Compound, Space group, System, Functional, Electronic density of states near the Fermi level (within about 0.2 eV) [states/eV per atom]
Y4CS3, I4/mmm, "(100) surface, 5.4 Å film", DFT-PBEsol, 0.384